Simulation summary

r2SCAN+rVV10 gives an α-In2Se3-type monolayer of In2Se3 (at -1% biaxial strain, in a form with sixfold metals and the middle anion off-centre, on the polar form's lattice) (remark: not checked against measurements) a total energy referenced to the polar state of -13.84 meV per 5-atom cell.
r²SCAN gives substitutional hafnium on the aluminum site next to substitutional silicon on the aluminum site (HfAl–SiAl) in θ-Al2O3 (lowest-energy configuration for each charge state) (remark: not checked against measurements) a P_min (q = -2, EF at VBM), lowest principal value of the elastic dipole tensor Pij (P > 0 for expansion) of 14.3 eV, a P2 (principal elastic dipole components ordered P1 ≤ P2 ≤ P3, positive = expansive), q = -2, EF = E_VBM of 16.8 eV and an elastic dipole tensor, max. principal value (q = -2, EF at VBM, > 0 for expansion) of 32.2 eV.
B3LYP-D4/C-PCM gives the aqueous cleavage of the Si-Ge bond of SiH(GeH3)2-GeH3 (a cluster model of SiGe) by OH⁻ with N(CH3)4⁺ (3 further explicit waters, etchant at 1 mol/L, its parts already together, associative path) (remark: this method missed its lab check; ωB97M-V's barriers for Ge and SiGe are far above those from measured etch rates) a ΔG at 25 °C from the lower to the upper of the two points defining the ωB97M-V barrier of 60.5 kJ mol⁻¹.
r²SCAN gives an O atom (bonded to 2 Ga and 1 Zn at 1.83 to 1.97 Å) (the higher in coupling of 2 such) in amorphous Ga-Zn oxide (Ga:Zn = 5:1) (defect-free, quenched sample 7) (remark: such values missed their lab check; a learned potential made the glass) a nuclear quadrupole coupling constant C_Q of ¹⁷O of 5.45 MHz and a quadrupolar asymmetry of 0.41.
r2SCAN molecular dynamics predicts that the recoil ejection of WH from the surface of pristine W(110) after an uptake of 28.3 H atoms nm⁻² (WH launched outward along the surface normal as a whole with 11.28 eV, one trajectory, 10 W-W and 4 W-H bonds to the substrate, W 1.73 Å under the highest atom, 0.85 nm² surface cell, 0 K) has a rise in potential energy 178.2 fs into the simulation of 8.92 eV, a rise in potential energy 249.14 fs into the simulation of 7.97 eV, a rise in potential energy 332.56 fs into the simulation of 7.97 eV and a rise in potential energy 420.19 fs into the simulation of 8.39 eV.
RPBE//rev-vdW-DF2 gives the reaction CH2CCHC(CH2)O* → CH2CCHCCH2* + O* on Al/Cu-terminated η2-CuAl(001) (axes b < c < a) (remark: a much lower path may exist) an activation energy (Ea) relative to the adsorbed reactant state of 1.68 eV.
ωB97M-V/SMD//B3LYP-D4 with no outer waters gives the aqueous conversion of [MoO(C3H2O4)(H2O)3] (distorted octahedral, singlet, ligand bound by 2 carboxyl O) to [MoO(C3H2O4)(H2O)2] (square pyramidal, singlet, ligand bound by 2 carboxyl O) (balanced by liquid water; ligand, in any protonation state: malonate) (remark: not checked against measurements) a ΔG°(25 °C) of 6.6 kJ mol⁻¹.
PBEsol on HSE06 geometries predicts that substitutional silicon on the hafnium site next to substitutional strontium on the hafnium site (SiHf–SrHf) in m-HfO2 (charge -1, spin 1/2, about C1 symmetry, nucleus: Hf with 7 O at 1.99 to 2.27 Å, 2.16 Å from the atom with the most spin) (remark: this charge is never the stable one; the isotropic part lacks core polarization) has a ¹⁷⁷Hf Fermi contact hyperfine interaction of -14.2 MHz and a ¹⁷⁷Hf anisotropic hyperfine parameter b (A∥ = a + 2b) of -0.54 MHz.